{"compound": "HfTe", "space_group": "P-6m2", "method": "DFT (PBEsol)", "bulk modulus [GPa]": 113}
{"compound": "LaAgPt2Zn2", "space_group": "Cccm", "method": "r²SCAN+SOC", "volume [Å³ per atom]": 18.4}
{"compound": "Co4SbAs3S4", "space_group": "P1", "method": "r²SCAN+rVV10", "volume [Å³ per atom]": 14.8}
{"compound": "InGa5NP4As", "space_group": "R3", "method": "DFT (PBEsol)", "elastic constant C44 [GPa]": 40.48, "highest zone-centre vibration of the computed cell [cm⁻¹]": 503.5, "energy of mixing from In6NP4As and Ga6NP4As in the R3 structure [meV/atom]": 3.346, "Poisson's ratio (Hill average)": 0.262, "Vickers hardness (empirical estimate) [GPa]": 7.406, "longitudinal speed of sound in a polycrystal [km/s]": 5.635}
{"compound": "Cd3ZnSe4", "space_group": "R3m", "method": "Stillinger-Weber (force field)", "volume [Å³ per atom]": 26.3}
{"compound": "Nb2PtPd", "space_group": "P4/mmm", "method": "DFT-LDA", "volume [Å³ per atom]": 15.7}
{"compound": "marcasite-type ruthenium dinitride", "system": "uniaxial strain ε = +4.5% along [001]", "method": "HSE06 hybrid DFT", "calculated band gap [eV]": 0.00}
{"compound": "Fr2MoCuI6", "space_group": "Fm-3m", "system": "under 1 GPa pressure", "method": "HSE06 hybrid DFT", "remark": "not the ground state", "net moment [μB per atom]": 0.30}
{"compound": "RaMgPH", "space_group": "P3m1", "system": "+1% isotropic strain within the (0001) plane", "method": "r²SCAN+D3(BJ)", "remark": "without LO-TO splitting", "top optical phonon [cm⁻¹]": 1026}
{"compound": "NiAl4", "space_group": "R-3m", "method": "AM05", "calculated band gap [eV]": 0.00}
{"compound": "Ti2ZnN MAX phase", "method": "DFT-LDA", "lowest optical phonon at the zone centre (negative if imaginary) [cm⁻¹]": 90.83}
{"compound": "CaInFeF6", "space_group": "P312", "method": "DFT (PBEsol)", "remark": "doubtful", "mean electron mass [electron masses]": 7.15}
{"compound": "L10 MnPd", "space_group": "P4/mmm", "experiment": "MnPd (CuAuI type, P4/mmm): ordered moment = 4.4 μB (for Mn, 298 K, neutron diffraction)", "method": "SOGGA", "density of states within about 0.4 eV of the Fermi level [states/eV per atom]": 0.557, "largest spin moment on one atom [μB]": 3.618}
{"compound": "BaCaSb", "space_group": "I4/mmm", "method": "r2SCAN meta-GGA", "lattice constant a [Å]": 5.011, "lattice constant c [Å]": 18.09, "density [g/cm³]": 4.376, "mean distance to the nearest neighbour [Å]": 3.463, "mean distance from Ba to its 13 nearest neighbours [Å]": 4.022}
{"compound": "ZrMoN", "space_group": "Pmn21", "system": "at the lattice parameters of TiMoN", "method": "HISS", "density of states within about 0.2 eV of the Fermi level [states/eV per atom]": 0.369}
{"compound": "RbTaF3", "space_group": "Pm-3m", "method": "r2SCAN meta-GGA", "volume [Å³ per atom]": 16.0}
{"compound": "BaCd2AgGe", "space_group": "I4mm", "method": "DFT (PBEsol)", "bulk modulus [GPa]": 56}
{"compound": "Ru2Rh4In5Ga", "space_group": "I4mm", "system": "+3% [110] uniaxial strain, lateral dimensions fixed", "method": "r²SCAN+rVV10", "density of states within about 0.4 eV of the Fermi level [states/eV per atom]": 0.395, "energy relative to the unstrained cell [meV/atom]": 11.03, "uniaxial stress, positive in tension [GPa]": 7.213}
{"compound": "Sr2OIBr", "space_group": "Ima2", "system": "-0.75% biaxial strain in the (100) plane", "method": "r2SCAN meta-GGA", "remark": "without LO-TO splitting", "top optical phonon [cm⁻¹]": 466}
{"compound": "Mg4SiGeO8", "space_group": "P3m1", "method": "MACE-MPA-0 (machine-learned potential)", "energy of formation [eV per atom]": -2.67}
{"compound": "CsRbCaFI3", "space_group": "Imm2", "method": "DFT (PBEsol)", "energy of formation [eV per atom]": -2.14}
{"compound": "CaPr2S3", "space_group": "P-3m1", "method": "PET-OMat-S (machine-learned potential)", "remark": "without LO-TO splitting", "top optical phonon [cm⁻¹]": 291}
{"compound": "TiMo2Ga9", "space_group": "Fmmm", "method": "DFT (PBEsol)", "lowest optical phonon at the zone centre (negative if imaginary) [cm⁻¹]": 39.25}
{"compound": "Ta2Pd3Ru3Si4", "space_group": "I4/mmm", "method": "HSE06 hybrid DFT", "density of states within about 0.4 eV of the Fermi level [states/eV per atom]": 0.489, "energy of mixing from TaRu3Si2 and TaPd3Si2 in the P4/mmm structure [meV/atom]": 69.68}
{"compound": "Pd5Pt", "space_group": "Cmmm", "method": "r2SCAN meta-GGA", "remark": "without LO-TO splitting", "top optical phonon [cm⁻¹]": 216}
{"compound": "C54 titanium disilicide", "space_group": "Fddd", "system": "-1% isotropic strain within the (010) plane", "method": "TASK", "density of states within about 0.2 eV of the Fermi level [states/eV per atom]": 0.314}
{"compound": "Sn3Ge2SiN8", "space_group": "R3m", "system": "at 1.5 GPa", "method": "HSE12", "calculated band gap [eV]": 2.40}
{"compound": "Sr4TeSe3", "space_group": "R-3m", "method": "DFT (PBEsol)", "volume [Å³ per atom]": 31.2}
{"compound": "NaIn2BiI6", "space_group": "R3", "method": "DFT (PBEsol)", "elastic Debye temperature [K]": 69.85}
{"compound": "K2MgSiTe4", "space_group": "I-4", "method": "PBE0+SOC", "calculated band gap [eV]": 2.99}
{"compound": "Sc3GaAlN5", "space_group": "R3m", "system": "+3% [0001] uniaxial strain, lateral dimensions fixed", "method": "PET-OMat-S (machine-learned potential)", "energy relative to the unstrained cell [meV/atom]": 10.56, "uniaxial stress, positive in tension [GPa]": 8.382}
{"compound": "Zn4Se2STe", "space_group": "Pm", "method": "PBE0", "calculated band gap [eV]": 2.33}